Simulation summary

CH3N(C)CH2CN(CH)CH3(ads) on Ni(111); r²SCAN+rVV10//rev-vdW-DF2 (remark: the same calculation in rev-vdW-DF2 missed its lab check); formation energy (against CH4(g), NH3(g) and H2(g)): 7.81 eV
CH2CH adsorbed on Si-terminated ZrSi2(021) (axes c < a < b); r²SCAN+rVV10//rev-vdW-DF2 (remark: the same calculation in rev-vdW-DF2 missed its lab check); formation energy (against CH4(g) and H2(g)): 1.51 eV